We ran ωB97X-D3(BJ) on the transition state of the gas-phase reaction Al(CH3CH(CH3)O)(CH3)2 + cyclo[OSiH2OSiH2OSiH2] → Al(OSiH2OSiH2OSiH2CH3)(CH3CH(CH3)O)(CH3) (singlet path; second reactant: a molecular model of a siloxane ring of three Si; surface modeled: silica) and found that its incipient Si–C bond distance is 2.13 Å and its BO_Mayer(Si–C) of the forming bond is 0.68.
When As on C's site next to N on C's site in C in Fd-3m (in its lowest form at each charge) is calculated with r2SCAN (remark: the pair may not be bound), the algebraically smallest eigenvalue of P<sub>ij</sub>, the elastic dipole tensor, in the +2 charge state with E<sub>F</sub> at the valence-band edge (positive if the crystal expands) is 28.9 eV, the intermediate principal value of the elastic dipole tensor (positive = expansive) for charge state +2, Fermi level at the VBM is 32.2 eV and the largest eigenvalue of the defect force-dipole tensor at charge +2, with the Fermi level at the valence band edge (positive when the defect expands the lattice) is 32.2 eV.
When a free-standing 1.49 nm thick (001) film of TiSi2 in Fddd (with a the shortest axis and c the longest, 7 atomic layers) is calculated with RPBE on rescaled r2SCAN geometries (remark: not checked against measurements), the energy per atom relative to the bulk crystal at 0 K is 0.208 eV per atom and the energy relative to bulk, normalised to the nominal surface area (T = 0 K) is 1.74 J/m².
When RhCl(CO)<sub>2</sub>* + B* → Rh(CO)<sub>2</sub>* + BCl* over Rh(111) at an B precoverage of 23.8 per nm² (1.01 nm² cell) is calculated with harmonic transition-state theory on RPBE//rev-vdW-DF2 (remark: the surface itself rearranges; an adsorbed state may be short-lived; it may split as it lands; the layer has a lower arrangement that the search missed; the barrier may be too high, as the path starts above the reactants' lowest state; the layer rearranges into a lower form than its reference; may be too fast, as any rise to the separated fragments isn't counted), the log10 of the forward rate constant in s⁻¹ at 200 °C, per site at unit coverages is -10.7, the log10 of the forward rate constant in s⁻¹ at 300 °C, per site at unit coverages is -6.6 and the log10 of the forward rate constant in s⁻¹ at 400 °C, per site at unit coverages is -3.7.
When the reaction Mo((CH3)3CN)2Cl* → Mo((CH3)3CN)Cl* + (CH3)3CN* on Mo(110) is calculated with harmonic transition-state theory on r2SCAN+rVV10//rev-vdW-DF2 (remark: the same calculation in rev-vdW-DF2 missed its lab check on barriers; the saddle has no imaginary mode on a rigid slab), the log10 of the forward rate constant in s⁻¹ at 200 °C is 10.6, the log10 of the forward rate constant in s⁻¹ at 300 °C is 10.8, the log10 of the forward rate constant in s⁻¹ at 400 °C is 11.0 and the log10 of the reverse rate coefficient in s⁻¹ per surface site at 300 °C, for unit coverages of the reacting species is -0.1.
We ran HSE06 on r2SCAN geometries on a Ga atom (bonded to 4 O; 3.73 Å from the defect) at an O vacancy (charge +2; the missing O was bonded to 3 Ga; nearest metals Ga at 1.7 Å, Ga at 2.1 Å, Ga at 2.2 Å, Ga at 2.4 Å and Ga at 3.2 Å) in amorphous In-Ga oxide (In:Ga = 1:5) (remark: such values missed their lab check; a learned potential made the glass) and found that its ⁷¹Ga quadrupolar coupling constant C_Q is -12.3 MHz.
We ran LDA on wurtzite GaN doped with 25% Lu on the cation sites (stress-free, one quasi-random Ga36Lu12N48 cell, uniform polarization reversal through the layered hexagonal structure) (remark: not checked against measurements) and found that its activation barrier for ferroelectric switching is 283.4 meV per formula unit, its E<sub>reversed</sub> − E<sub>initial</sub> (dopants fixed in place) is 5.9 meV per formula unit and its ½ΔP on switching, c-axis component is 119.6 μC/cm2.
We ran DD-PBE0 on HSE06 geometries on a vacancy on the titanium sublattice in rutile TiO<sub>2</sub> in P4<sub>2</sub>/mnm (charge 0, spin 1, about C1 symmetry, nucleus: Ti with 6 O at 1.80 to 2.06 Å, 4.04 Å from the atom with the most spin) (remark: the state is in doubt; the sign means little, as η is near 1) and found that its nuclear quadrupole coupling constant C<sub>Q</sub> of ⁴⁷Ti is -23.5 MHz.
When the reaction SiCl2(g) + H* → SiHCl2* (insertion in a surface bond) at a surface Si atom at a step's edge on H-covered Si(001)-2×1 with unrebonded SB steps (4.73 nm² cell) is calculated with r2SCAN+rVV10 (remark: not checked against measurements), the E<sub>ads</sub> before reaction (negative = bound) is -0.51 eV and the energy of the product relative to the separated reactants is -1.75 eV.
When H on S's site in free-standing monolayer 2H-MoS2 is calculated with rev-vdW-DF2 (remark: a lower bound, as the guest's own compounds aren't counted; not checked against measurements), the E<sub>f</sub> (q = 0, Mo-rich, μ_H from H<sub>2</sub> gas) is 1.27 eV and the E<sub>f</sub> (q = 0, S-rich, μ_H from H<sub>2</sub> gas) is 2.61 eV.
When a chlorine dopant on a silicon site in FeSi-type RuSi in P2<sub>1</sub>3 (with the pure elements as reservoirs) is calculated with r2SCAN with HSE06 band edges (remark: an unsure finite-size correction; not checked against measurements), the defect formation energy at mid-gap is 4.17 eV and the favored charge state for the Fermi level at the gap center is 1 e.
We ran ωB97M-V/SMD//B3LYP-D4 with 12 explicit outer waters on the aqueous equilibrium [ZrF2(OH)2(H2O)2] + HF + H2O ⇌ [ZrF3(OH)(H2O)4] (remark: not checked against measurements, and ωB97M-V/SMD's mean absolute error on binding constants is 1.8 log units) and found that its logarithm of the equilibrium constant (log_10 K) at 25 °C is 7.0 and its Δ<sub>r</sub>G⦵(25 °C) is -40.1 kJ mol⁻¹.